Calculated properties

a-SiO2/largely crystalline HfO2 with a layer of (Y,Lu)Ox, Y:Lu = 75:25 by r2SCAN with HSE06's opening (remark: a learned potential made the glass) -> calculated VBM-to-CBM gap of the slab 4.925 eV